We ran RPBE on Ag at the Σ11 (113)[1-10] symmetric tilt grain boundary in fcc Rh (solute concentration per unit boundary area: 1.19 nm⁻²) (remark: the same calculation in r2SCAN missed its lab check) and found that its segregation energy at the most stable site, relative to the most stable site in bulk Rh (negative = bound) is -0.34 eV.